The reaction As-Se + HF → As-F + H-Se of one molecule with one As-Se bond in glassy As2Se3 (in the pre-reactive complex for attack at As in 3-fold Se coordination, at a typical 2.4 Å bond to a leaving Se that links 2 As at an angle of 100°) was studied in r²SCAN+rVV10 (remark: a learned potential made the glass), where its interatomic distance from the attacked As center to the leaving-group Se equals 2.40 angstrom, its distance of the molecule's fluorine atom from the attacked arsenic atom equals 3.79 angstrom, its separation between the incoming molecule's F and the transferred H equals 0.96 angstrom and its Se(leaving)–H(transferred) distance equals 4.09 angstrom.